| Crystal | Symmetry | System | Functional | Remark | Result |
|---|---|---|---|---|---|
| a-InGaZnO<sub>4</sub> with OH coverage of 6.9 nm⁻² | - | N atom (bonded to H, C and Si) of intact adsorbed SiH2(NHtBu)2, coverage 0.43 per nm² | r2SCAN ΔSCF on r2SCAN+rVV10 geometries | its lab check passed, but had no case like this; one small patch, and a learned potential made the glass; the surface is metastable, as it has a lower form; a bond of the surface opens | binding energy E<sub>b</sub> of the nitrogen 1s level with respect to the vacuum level of the surface without adsorbates (calibrated to one measured line) 402.45 eV |
| initially clean amorphous HfO<sub>2</sub> in which O is replaced by 2 Cl, 2.5 per square nanometre | - | recoil ejection of HfCl from the surface, kick along the outward normal to the group HfCl as a whole with ligands that it shared with its neighbours, which has 3 Hf-O, 3 Hf-Cl and 1 Cl-Hf bonds to the surface and whose Hf lies 3.63 Å below the highest atom, 1.19 nm² cell at 0 K | DFT (r2SCAN) | a learned potential made the glass | mean Bader charge ⟨q_Cl⟩ of its bonding partners before the recoil -0.68 e; mean Bader charge ⟨q_Hf⟩ of its bonding partners before the recoil 2.62 e; mean Bader charge ⟨q_O⟩ of its bonding partners before the recoil -1.27 e |
| a-InGaO (In:Ga = 3:1) | - | Ga atom (with a share of the trapped electrons; neighbours O at 1.90, 1.91 and 1.98 Å; nearest metal Ga at 2.70 Å; 3.89 Å from the defect) at interstitial H (charge -1; as a hydroxyl; nearest metals In at 2.6 Å, In at 2.6 Å, In at 2.7 Å, In at 2.7 Å and In at 3.1 Å) | LAK ΔSCF on r2SCAN geometries | not checked against measurements; a learned potential made the glass; metals trap two of the electrons, and in HSE06 such forms are almost never as stable as charge +1; includes a lasting rearrangement of the glass; without the cell's charged background, about 0.2 eV higher per unit of positive charge | ΔBE(Ga 2p) relative to the Ga mean in the defect-free film -0.40 eV |
| GaN(000-1):H | - | reaction SiH2(g) + H* → SiH3* (insertion in a surface bond) at a surface N atom, H on three top atoms in four, 1.05 nm² cell | r2SCAN+rVV10 | - | ΔZPE‡ (transition state minus adsorbed state) -0.16 eV |
| Cl absorbed interstitially just under the Si-terminated NbSi<sub>2</sub>(10-12) surface | - | 1.0 Cl atoms/nm², most stable site up to 2.15 Å deep | r2SCAN+rVV10 on rescaled rev-vdW-DF2 geometries | the same calculation in rev-vdW-DF2 missed its lab check on pure metals; a host atom moved far off its site; metastable, as a structure with a displaced host atom lies over 1 eV lower; reference state: a host atom moved far off its site | ΔE vs. Cl(ads) 6.99 eV |
| wurtzite ZnO | P6<sub>3</sub>mc | V<sub>Zn</sub>-Cu<sub>Zn</sub>, net spin 4 μB at charge +1 and 3 μB at charge 0 | DFT (r2SCAN) | the spin is unsure; one charge would lose its carrier to a band; such values missed their lab check | Franck–Condon relaxation energy in charge state +1 after a vertical transition from charge state 0 0.23 eV; dimensionless Huang–Rhys coupling constant S for the defect relaxing in charge state +1 from its charge 0 geometry 4.0; accepting-mode phonon energy ħΩ for charge state +1, along the +1/0 configuration coordinate 21 meV; Franck–Condon relaxation energy in charge state 0 after a vertical transition from charge state +1 0.23 eV; dimensionless Huang–Rhys coupling constant S for the defect relaxing in charge state 0 from its charge +1 geometry 4.1; accepting-mode phonon energy ħΩ for charge state 0, along the +1/0 configuration coordinate 23 meV |
| TiC | Fm-3m | O<sub>i</sub> diffusion, at rest O takes a site of C and pushes that atom out, under 1 bar of O2, as if the solution stayed dilute and no compound formed | RPBE + harmonic transition-state theory on rescaled r2SCAN geometries and vibrations | not checked against measurements; a lower path may have been missed; beyond the dilute limit, so only a formal value | log10 permeability in atoms/(m·s) at 100 °C -29.0; log10 permeability in atoms/(m·s) at 400 °C -8.4; log10 permeability in atoms/(m·s) at 800 °C 1.3 |
| clean NiSi(010) surface (indexed in Pnma with b as the shortest axis) | - | surface Ni atom (bonded to 4 Si, and to Cl of the adsorbate; 0.2 Å above the adsorbate-free surface's top heavy atom; one of 2 alike) beside intact adsorbed GeCl4, coverage 0.89 per nm² | PBEsol ΔSCF on r2SCAN+rVV10 geometries | its lab check passed, but had no case like this; the thin slab distorts; the surface is metastable, as it has a lower form; partly dissociated, with a bond stretched by over 18%; at best metastable, as a reacted form is lower | Ni 2p3/2 CLS relative to the substrate component -0.81 eV |
| thermal Ni ALD on Ni(111) (Ni(acac)2 + H<sub>2</sub>O) | - | doses: 10 Pa for 2 s then 100 Pa for 10 s, with 5 s purges, acac: acetylacetonate | a mean-field microkinetic model on r2SCAN+rVV10//rev-vdW-DF2 (worse than guessing on published processes) | this model missed its lab check; the model has no sink for the precursor's carbon, so any that stays limits growth; no sign that the precursor is stable | maximum ALD window temperature in a 50–400 °C scan 400 °C |
| InGaZnO<sub>4</sub>:B (R3m) at a doping concentration of 7.7×10²⁰ cm⁻³ (6.25% of Zn replaced) | - | crystal with Ga and Zn in separate layers, periodic array of neutral dopants, at the undoped r2SCAN lattice, site symmetry m, no spin-orbit coupling | DFT (r2SCAN) | not checked against measurements; another form is close in energy, and other methods may prefer it | rigid-band Fermi level above the CBM of the pristine host at the same electron density 1.000 eV; density of states at the Fermi energy for a rigid-band model of the pristine host with equal electron density 1.5e+21 per eV per cm³ |
| gas-phase product complex Mo(N(CH<sub>3</sub>)<sub>2</sub>)3(NH<sub>2</sub>NH)·HN(CH<sub>3</sub>)<sub>2</sub> from the protonolysis Mo(N(CH<sub>3</sub>)<sub>2</sub>)4 + N<sub>2</sub>H<sub>4</sub> | - | singlet | ωB97X-D3(BJ) | - | entropy relative to the separated reactants at 298 K and 1 bar -172.6 J/(mol K); Hirshfeld partial charge summed over the first reactant's atoms 0.08 e |
| zinc blende BP | F-43m | Ti<sub>i</sub>, charge +1, 3 unpaired electrons, no free-carrier scattering, 1e20 defects/cm³ | r2SCAN + T-matrix and Boltzmann transport | this method missed its lab check on dopants that give free carriers; leaves out scattering by the defect's spin or reorientation | LTC at 300 K with the defect modelled as massless and altering only the interatomic force constants 245 W m-1 K-1 |
| ZrO<sub>2</sub>(-111) (monoclinic, hydroxylated, bridging OH at 4.5 nm⁻²) | - | O atom (bonded to H and P; donating an H bond to O; one of 2 alike) of intact adsorbed BuPO3H2, coverage 0.75 per nm² | PBEsol ΔSCF on r2SCAN+rVV10 geometries | not checked against measurements; at best metastable, as a reacted form is lower | core-level O 1s binding-energy shift (relative to O bonded to H and P in gaseous BuPO3H2) -2.17 eV |
| Si<sub>2</sub>H<sub>6</sub>* → SiH<sub>3</sub>SiH<sub>2</sub>* + H* on Mo(321) precovered with 7.2 Cl/nm² | - | 1.11 nm² cell | optB88-vdW//rev-vdW-DF2 | not checked against measurements; the layer rearranges into a higher form than its reference, and a lower one may exist; an adsorbed state may be short-lived; it may split as it lands; an adsorbate has partly split | ΔE<sub>rxn</sub> (species adsorbed separately) -1.29 eV |
| added Ca atom in a-LaAlO<sub>3</sub> | - | charge +2, mean over cells | PBEsol on r2SCAN geometries | not checked against measurements; a learned potential made the glass | ΔE‡ for 10 Å migration from the lowest-energy site 2.77 eV |
| Ir(cyclo[C(CH2)CHCHCHCH])(chd) adsorbed on Ir(100) | - | chd: 1,3-cyclohexadiene | optB88-vdW//rev-vdW-DF2 | the same calculation in rev-vdW-DF2 missed its lab check; an adsorbate's ring lies on the surface, and has nearly left its metal | energy of formation from Ir(s), CH<sub>4</sub>(g) and H<sub>2</sub>(g) 8.36 eV |
| gaseous SeH(hmds) | - | name: (bis(trimethylsilyl)amido)hydridoselenium | binary-encounter-Bethe (BEB) theory on G0W0 levels//ωB97X-D3(BJ) | not checked against measurements | Maxwellian EII rate coefficient at kT_e = 2 eV 1e-15 m³/s; Maxwellian EII rate coefficient at kT_e = 3 eV 7.7e-15 m³/s; Maxwellian EII rate coefficient at kT_e = 5 eV 4.9e-14 m³/s; Maxwellian EII rate coefficient at kT_e = 10 eV 2.5e-13 m³/s |
| HfN | Fm-3m | antimony diffusing by the vacancy mechanism, on N's site, paired with a vacancy of N | optB86b-vdW on r2SCAN geometries | not checked against measurements | binding energy of the solute–vacancy pair (positive values mean binding) 0.36 eV |
| In dangling bond (back-bonded to two As and one O) near the HfO<sub>2</sub>/In-terminated InAs(001) interface | - | 0.3 Å into the InAs from interface 1, the upper cation-terminated (001) face of InAs against HfO2, total charge 0, reaction: In• + NH3 → In-NH2 + H | RPBE + transition-state theory with a kT/h prefactor | one path at one site in one model; the released atom ends up bonded, not free; not checked against measurements | zero-point-corrected log10 of the reverse reaction rate in s⁻¹ at 125 °C 3.3; zero-point-corrected log10 of the reverse reaction rate in s⁻¹ at 400 °C 7.4 |
| O vacancy near the interface of a HfO<sub>2</sub> and SiO<sub>2</sub> bilayer on Si(110), HfO<sub>2</sub> outermost | - | 4.8 Å into the amorphous HfO2 from interface 2, the first interface of SiO2 with HfO2, total charge +1, reaction: H in the O vacancy → the vacancy + H on a nearby anion | HISS | one path at one site in one model; not checked against measurements | activation energy of the forward reaction 3.02 eV |
| amorphous In-Ga-Zn oxide (In:Ga:Zn = 1:3:2) | - | Ga atom (bonded to 4 O; 3.85 Å from the defect) at an O vacancy with one H 3.9 Å away (charge -1; as H on metal; the missing O was bonded to 2 Ga and 1 Zn; the metals nearest to the vacant site are Zn at 1.2 Å, Ga at 1.8 Å, Ga at 2.2 Å, Zn at 3.1 Å and Zn at 3.6 Å) | DFT (r2SCAN) | such values missed their lab check; a learned potential made the glass; metals trap two of the electrons, and in HSE06 such forms are almost never as stable as charge +1; includes a lasting rearrangement of the glass | quadrupole interaction constant C_Q of the ⁷¹Ga nucleus -22.8 MHz; electric field gradient asymmetry parameter 0.17 |
| bare Cu(111) surface | - | O atom (in C11H10Co2O5; bonded to C; O-C 1.16 Å; one of 4 alike) of the adsorbed product of the step CCTBA → CO* + C11H10Co2O5* (CCTBA dissociates at its Co-C bond), coverage 1.14 per nm² | PBEsol ΔSCF on r2SCAN+rVV10 geometries | its lab check passed, but had no case like this; the product may have lower forms | O 1s binding energy (referenced to the Fermi level, calibrated to one measured line) 531.92 eV |
| wurtzite AlN with Li on 12.5% of the cation sites and Si on 25% of the cation sites | - | stress-free, one quasi-random Al30Si12Li6N48 cell | DFT (r2SCAN) | the same calculation in HSE06 missed its lab check | theoretical band gap (counting any defect levels) 2.93 eV |
| A-type La<sub>2</sub>O<sub>3</sub> | - | V<sub>La</sub>-Ge<sub>La</sub>, charge -1, spin 1/2, about C1 symmetry, nucleus: La with 7 O at 2.34 to 2.71 Å, 2.71 Å from the atom with the most spin | r2SCAN on HSE06 geometries | this charge is never the stable one; the isotropic part lacks core polarization | ¹³⁹La isotropic hyperfine coupling constant -17.7 MHz; b(¹³⁹La) (A∥ = a<sub>iso</sub> + 2b) 0.79 MHz |